Calculated properties

[r2SCAN+rVV10] NEt3 adsorbed on Mo(110), with half a layer of O in threefold hollows (2×1), non-dissociative adsorption, θ = 0.89 nm⁻²: shortest bond from adsorbate H to surface Mo = 2.52 Å, largest change in C-N bond length on adsorption = 0.023 Å, largest change in C-H bond length on adsorption = -0.013 Å
[rev-vdW-DF2] C2H6 on a tetragonal MoSi2(110) surface terminated by both Mo and Si atoms: shortest H–Mo bond length between adsorbate and surface = 2.14 Å, longest C-H bond length in the adsorbate = 1.13 Å, adsorbate C–C bond length = 1.52 Å